Within r2SCAN+U+rVV10, CrCs₂Br₆ [Fm3̄m, No. 225] is found to have a mean atoms-in-molecules (AIM) basin volume for Cs of 35.5 Å³, a mean atoms-in-molecules (AIM) basin volume for Cr of 10.0 Å³ and a mean atoms-in-molecules (AIM) basin volume for Br of 35.4 Å³.
BaCa(CO3)2 [P321] was studied in r2SCAN, where its mean atoms-in-molecules (AIM) basin volume for Ba equals 23.4 Å³, its mean atoms-in-molecules (AIM) basin volume for Ca equals 12.1 Å³, its mean atoms-in-molecules (AIM) basin volume for C equals 3.0 Å³ and its mean atoms-in-molecules (AIM) basin volume for O equals 15.3 Å³.
Within r2SCAN, AuSrGe [P6̄m2, No. 187] is found to have a mean atoms-in-molecules (AIM) basin volume for Sr of 19.4 Å³, a mean atoms-in-molecules (AIM) basin volume for Au of 30.5 Å³ and a mean atoms-in-molecules (AIM) basin volume for Ge of 25.9 Å³.
Within r2SCAN, GaNaS₂ [I4̄2d, No. 122] is found to have a mean atoms-in-molecules (AIM) basin volume for Na of 10.3 Å³, a mean atoms-in-molecules (AIM) basin volume for Ga of 12.6 Å³ and a mean atoms-in-molecules (AIM) basin volume for S of 34.1 Å³.
Fe₂O₄B [Pmc2₁, No. 26] was studied in r2SCAN+U, where its mean atoms-in-molecules (AIM) basin volume for Fe equals 8.5 Å³, its mean atoms-in-molecules (AIM) basin volume for B equals 1.6 Å³ and its mean atoms-in-molecules (AIM) basin volume for O equals 12.6 Å³.
WMg₂O₅ [Cmcm, No. 63] was studied in r2SCAN, where its mean atoms-in-molecules (AIM) basin volume for Mg equals 4.8 Å³, its mean atoms-in-molecules (AIM) basin volume for W equals 8.7 Å³ and its mean atoms-in-molecules (AIM) basin volume for O equals 15.5 Å³.
Within r2SCAN+rVV10, AgBa₂Se₃ [Cmcm, No. 63] is found to have a mean atoms-in-molecules (AIM) basin volume for Ag of 21.9 Å³, a mean atoms-in-molecules (AIM) basin volume for Ba of 27.6 Å³ and a mean atoms-in-molecules (AIM) basin volume for Se of 36.1 Å³.
Within r2SCAN+U, Cr2TiO5 [Cmcm] is found to have a mean atoms-in-molecules (AIM) basin volume for Cr of 7.8 Å³, a mean atoms-in-molecules (AIM) basin volume for Ti of 7.2 Å³ and a mean atoms-in-molecules (AIM) basin volume for O of 13.1 Å³.
Sr3FeTiO7 [I4mm] was studied in r2SCAN+U, where its mean atoms-in-molecules (AIM) basin volume for Sr equals 15.9 Å³, its mean atoms-in-molecules (AIM) basin volume for Fe equals 6.7 Å³, its mean atoms-in-molecules (AIM) basin volume for Ti equals 6.6 Å³ and its mean atoms-in-molecules (AIM) basin volume for O equals 13.1 Å³.
Within r2SCAN+rVV10, MoWTeSe₂S [P3m1, No. 156] is found to have a mean atoms-in-molecules (AIM) basin volume for W of 15.1 Å³, a mean atoms-in-molecules (AIM) basin volume for Mo of 13.6 Å³, a mean atoms-in-molecules (AIM) basin volume for Te of 27.2 Å³, a mean atoms-in-molecules (AIM) basin volume for Se of 24.2 Å³ and a mean atoms-in-molecules (AIM) basin volume for S of 22.5 Å³.
La₄As₂S₉ [Pbcn, No. 60] was studied in r2SCAN+rVV10, where its mean atoms-in-molecules (AIM) basin volume for La equals 20.8 Å³, its mean atoms-in-molecules (AIM) basin volume for As equals 19.1 Å³ and its mean atoms-in-molecules (AIM) basin volume for S equals 28.3 Å³.
Sn₄Pd₃IrCa₂ [P4̄m2, No. 115] was studied in r2SCAN, where its mean atoms-in-molecules (AIM) basin volume for Ca equals 14.8 Å³, its mean atoms-in-molecules (AIM) basin volume for Ir equals 25.9 Å³, its mean atoms-in-molecules (AIM) basin volume for Pd equals 23.8 Å³ and its mean atoms-in-molecules (AIM) basin volume for Sn equals 22.9 Å³.
Within r2SCAN+rVV10, C13H8CuN4O6 [P-1] is found to have a mean atoms-in-molecules (AIM) basin volume for Cu of 10.2 Å³, a mean atoms-in-molecules (AIM) basin volume for C of 8.1 Å³, a mean atoms-in-molecules (AIM) basin volume for O of 16.7 Å³, a mean atoms-in-molecules (AIM) basin volume for N of 13.6 Å³ and a mean atoms-in-molecules (AIM) basin volume for H of 4.4 Å³.
Within r2SCAN+rVV10, C3H12BiCl3N6S3 [Cc] is found to have a mean atoms-in-molecules (AIM) basin volume for Bi of 21.5 Å³, a mean atoms-in-molecules (AIM) basin volume for C of 6.1 Å³, a mean atoms-in-molecules (AIM) basin volume for N of 16.1 Å³, a mean atoms-in-molecules (AIM) basin volume for H of 3.2 Å³, a mean atoms-in-molecules (AIM) basin volume for S of 29.6 Å³ and a mean atoms-in-molecules (AIM) basin volume for Cl of 33.2 Å³.
VSc₂K₃Se₆ [C2/m, No. 12] was studied in r2SCAN+rVV10, where its mean atoms-in-molecules (AIM) basin volume for K equals 20.6 Å³, its mean atoms-in-molecules (AIM) basin volume for Sc equals 10.8 Å³, its mean atoms-in-molecules (AIM) basin volume for V equals 11.2 Å³ and its mean atoms-in-molecules (AIM) basin volume for Se equals 34.1 Å³.
Bi₂Sn₄P [R3̄m, No. 166] was studied in r2SCAN+rVV10, where its mean atoms-in-molecules (AIM) basin volume for Sn equals 26.3 Å³, its mean atoms-in-molecules (AIM) basin volume for Bi equals 33.4 Å³ and its mean atoms-in-molecules (AIM) basin volume for P equals 25.6 Å³.